First-principles data

Task: estimate the r2SCAN+rVV10 result for NiPt3O8 [R-3m].
Answer: volume per atom 11.3 Å³ per atom

Q: What does DFT (r2SCAN) give for Ga2 La1 Pd5 [Immm]?
A: The PDOS(EF) of lanthanum 5d orbitals per eV per atom of La is 0.85, the PDOS(EF) of lanthanum 4f orbitals per eV per atom of La is 0.076, the PDOS(EF) of palladium 4d orbitals per eV per atom of Pd is 0.19, the PDOS(EF) of gallium 4s orbitals per eV per atom of Ga is 0.061 and the PDOS(EF) of gallium 4p orbitals per eV per atom of Ga is 0.53.